substitutional C on an O site with added H near the amorphous HfO$_2$/amorphous InGaZnO$_4$ interface, distance from interface 1 into the amorphous InGaZnO$_4$: 6.1 Å / hybrid DFT (HSE06) (remark: one site in one model; its depth differs with its charge; this method missed its lab check) / isotropic hyperfine coupling constant A$_{iso}$ of the 67Zn nucleus with the most spin density, charge state +4: 532.0 MHz